DFT results

- hafnon (HfSiO4), vacant O site adjacent to Ti incorporated on the Hf sublattice, charge 0, atom: Si with 3 O at 1.65 to 1.68 Å, 1.4 Å from the defect: PBEsol ΔSCF on r2SCAN geometries (remark: such values missed their lab check; the frozen core may make Si's shifts 10 to 20% too large) core-level Si 2p binding-energy shift (relative to the perfect crystal) -0.99 eV
- ZrHfO4 (Pc), Sr incorporated on the Hf sublattice adjacent to C incorporated on the O sublattice, polar orthorhombic phase, Hf and Zr in alternate (001) planes, charge -2, at a 4-fold site of O, C1 symmetry, atom: the defect's C, with 1 O, 2 Zr, 1 Hf and 1 Sr as neighbours: r²SCAN single-atom (Einstein) wavenumber (stiffest axis, with all other atoms held) 839 cm-1, single-atom (Einstein) wavenumber (middle axis, with all other atoms held) 579 cm-1, single-atom (Einstein) wavenumber (softest axis, with all other atoms held) 502 cm-1
- reaction Zr(N(CH3)2)3Cp(g) + 2 [Al(N(CH3)2)3]2(g) → ZrAl3(s) + AlCp(g) + 15 CH3NCH2(g) + 15/2 H2(g): RPBE//rev-vdW-DF2 (remark: this method missed its lab check, putting depositions too far uphill) electronic reaction energy 19.55 eV, reaction free energy with each gas at 1 bar (200 °C) 1.67 eV, reaction free energy with each gas at 1 bar (300 °C) -1.47 eV, reaction free energy with each gas at 1 bar (400 °C) -4.62 eV
- glassy LaAlO3, reaction Al-O + H2O → Al-OH + H-O of one molecule with one Al-O bond, Al–O scission at a site chosen as representative, 1.73 Å bond, target Al bound to 4 O, leaving-group O shared by 2 Al and 2 La at 84°, 118° and 131° to the cleaved bond: PBE0-D3(BJ) on r2SCAN+rVV10 geometries (remark: a learned potential made the glass) calculated gap of the cell at Γ (before the molecule comes) 5.87 eV, calculated gap of the cell at Γ (with the molecule beside it, before it reacts) 6.03 eV
- the aqueous cleavage of the Zr-O bond of Zr(OH)3-OZr(OH)3 (a cluster model of ZrO2) by OH⁻, 3 further explicit waters, etchant at 1 mol/L, hydrolysis: r2SCAN-D4/SMD//B3LYP-D4 (remark: this method missed its lab check; includes the metal's uptake of water; the metal may hold too few waters; forms with a further bridge, which can be much lower, were left out) Gibbs energy of the reactant complex relative to the separated reactants (25 °C) -108.4 kJ/mol, Gibbs energy of the transition state relative to the separated reactants (Zr-O breaks, 25 °C) -66.1 kJ/mol
- AlOs (Pm-3m), vacancy-assisted Pd migration, substituting for Al, as a complex with a vacant Al site: r²SCAN (remark: this method missed its lab check; a lower, disordered structure isn't counted; an upper bound) activation energy of diffusion at a fixed vacancy concentration 3.70 eV
- glassy Ga2O3, one N2 molecule, at the bottleneck of one simulation cell, centered 1.81 Å from the nearest atom of the unperturbed glass, shortest guest–host contact N···O 2.26 Å: r2SCAN on r2SCAN+rVV10 geometries (remark: not checked against measurements; a learned potential made the glass; bonds of the glass change; for the intact gas, which may also react with the glass; the barrier is only a lower bound for its path) barrier to permeation (highest point of the easiest path through the glass, relative to the free gas) 3.81 eV, barrier to diffusion (highest point of the easiest path through the glass, relative to the lowest site) 2.56 eV
- isolated slab of 6 cation layers cleaved from bulk rutile TiO2 (P42/mnm) along the (110) plane, 2×1 lateral cell (38 Å²), no adsorbates, 1 substitutional Ca at Ti sites and 1 V_O, dopants in the subsurface cation layer: r2SCAN+rVV10 (remark: not checked against measurements; includes a move of the O vacancy to the surface; the k-mesh can miss a band edge) ionisation energy (face near the dopants) 7.33 eV, ionisation energy (far face) 7.63 eV, electron affinity (face near the dopants) 4.96 eV, electron affinity (far face) 5.27 eV, calculated band gap (counting any surface states) 2.37 eV